When dichlorodimethylsilane adsorbed on amorphous Si3N4 with 4.3×10¹⁴ cm⁻² NH2 and 4.3×10¹⁴ cm⁻² NH (1.16 nm² cell) is calculated with transition-state theory on optB88-vdW//r2SCAN+rVV10 (remark: not checked against measurements; one patch of a glass that a learned potential made; the slab has a lower form), the Arrhenius Ea for molecular desorption at 250 °C is 0.56 eV, the log10[k_des,mol (s⁻¹)] at 150 °C is 10.7, the log10[k_des,mol (s⁻¹)] at 250 °C is 11.9 and the log10[k_des,mol (s⁻¹)] at 350 °C is 12.8.
We ran DFT-PBEsol on a free-standing 4.99 nm thick (110) film of CoAl (Pm-3m) (25 atomic layers) (remark: this method missed its lab check on elements' work functions) and found that its work function is 4.95 eV.
We ran ωB97M-V/SMD//B3LYP-D4 with 12 explicit outer waters on [Ca(C4H4O6)(H2O)5](aq) (dodecahedral, singlet, ligand bound by 2 alcohol OH and 1 carboxyl O, protonated at coordinated alcohol O ×2; ligand, in any protonation state: L-tartrate) and found that its total IAO charge on the outer water molecules is 0.07 e.
We ran PBE0-D3(BJ)/SMD//B3LYP-D4 on the aqueous reaction Sn(OH)3-OSi(OH)3 + F⁻ (Sn–O cleavage, Sn silicate cluster model) (3 further explicit waters, etchant at 1 mol/L, a path on which the metal first binds the new group) (remark: this method missed its lab check; the metal has fewer neighbors than in many solids, so may react far more easily than its film; the metal may hold too few waters; ωB97M-V's barriers on metals are below measured ones; forms with a further bridge, which can be much lower, were left out) and found that its effective activation Gibbs energy at 25 °C (maximum rise above the lowest preceding minimum, reactants included) is 29.2 kJ/mol and its log10 of the per-bond transition state theory rate in s⁻¹ at 25 °C in 1 M etchant is 7.7.
When CHOH(a) → HCO(a) + H(a) on CoSi(100)-Co/Si is calculated with RPBE//rev-vdW-DF2, the Ea from the adsorbed reactant is 0.42 eV.
We ran CCSD(T)//ωB97X-D3(BJ) on the gas-phase dissociative ionization e⁻ + Te(iPr)F → TeF + iPr⁺ + 2 e⁻ (remark: not checked against measurements) and found that its thermodynamic energy threshold E_thr at 0 K is 9.60 eV.
When the gas-phase dissociative ionization e⁻ + Ir(Me-amd) → Ir⁺ + Me-amd + 2 e⁻ (Me-amd: N,N'-dimethylacetamidinato) is calculated with B2GP-PLYP-D3(BJ)//ωB97X-D3(BJ) (remark: not checked against measurements; includes a large, rough spin-orbit shift; a ground state's spin is unsure), the thermodynamic energy threshold E_thr at 0 K is 12.10 eV.
We ran r2SCAN+rVV10 on hydroxylated α-cristobalite SiO2(101) (4.9 single silanols/nm²) after adsorption of 4.9 HCl/nm² (1.63 nm² cell) and found that its valence band edge of the slab, referenced to the vacuum level is -7.96 eV and its LUMO level of the slab relative to vacuum is -2.26 eV.
We ran PBEsol ΔSCF on r2SCAN+rVV10 geometries on a surface N atom (bonded to 2 Al, and to C of the adsorbate; 0.1 Å above the adsorbate-free surface's top heavy atom) beside reacted CF2 (split into CF (on Al and N) and F (on Al)) on bare, unpassivated (10-10) AlN (coverage 1.08 per nm²) (remark: its lab check passed, but had no case like this; other products may be lower) and found that its N 1s binding energy (referenced to the vacuum level of the adsorbate-free surface, calibrated to one measured line) is 402.78 eV and its N 1s core-level shift with respect to the substrate line is 1.43 eV.
When the reaction SnH2I2(g) + e⁻ → SnH2I⁻(g) + I(g) is calculated with PBE0-D3(BJ)//ωB97X-D3(BJ) (remark: not checked against measurements), the thermodynamic energy threshold E_thr at 0 K is 0.04 eV.
We ran PBEsol ΔSCF on r2SCAN+rVV10 geometries on a Sn atom (in C6H18N3Sn; bonded to 3 N, and to Ru of the surface) of reacted Sn(NMe2)4 (split into C6H18N3Sn (on Al and Ru) and C2H6N (on Al and Ru)) on bare, unpassivated (110) RuAl (coverage 1.00 per nm²) (remark: not checked against measurements; other products may be lower) and found that its core-level Sn 3d5/2 binding-energy shift (relative to Sn bonded to 4 N in gaseous Sn(NMe2)4, after adding the adsorbate-free surface's work function) is -1.31 eV.
We ran r2SCAN + Boltzmann transport with a constant relaxation time on RbAg5Se3 (P4/nbm) (r2SCAN structure) (remark: this method missed its lab check on Hall coefficients for a constant mean free path; its Fermi surface is small, so slight doping could change this greatly; a component's sign depends on the scattering that is assumed; so anisotropic that a polycrystal's value can lie far from the mean) and found that its ordinary RH at 295 K (H ∥ a, low-field limit, negative if electron-like) is -811 ×10⁻¹⁰ m³/C, its normal Hall coefficient at 295 K in a weak magnetic field parallel to c (negative for n-type conduction) is -600 ×10⁻¹⁰ m³/C and its low-field ordinary Hall constant at 295 K, averaged over field directions (positive if hole-like) is -741 ×10⁻¹⁰ m³/C.